LAK on r²SCAN geometries predicts that an O atom (bonded to 2 In and 1 Ga at 1.83 to 2.17 Å) in a-InGaZnO4 cooled at a rate of 270 × 10¹² K/s (defect-free, quenched sample 8) (remark: such values missed their lab check; a learned potential made the glass) has an oxygen-17 quadrupolar coupling C_Q of 4.72 MHz.